First-principles data

At the BEEF-vdW level, As1 B1 Ga1 P1 (R3m) shows a calculated bandgap energy of 0.9 eV.
At the HSE06 level, Al2 Ga2 N1 P3 (P3m1) (uniaxial ε_[0001] = +3%, ε_⊥ = 0) shows a calculated bandgap energy of 0.7 eV.
According to HISS, Ba2Cu6In (P-3m1) has a calculated bandgap energy of 0.0 eV.
According to r²SCAN+SOC, C1 Cr1 Fe2 Sn1 (P4/mmm) (biaxially strained by +2% in the (001) plane) has a calculated bandgap energy of 0.0 eV.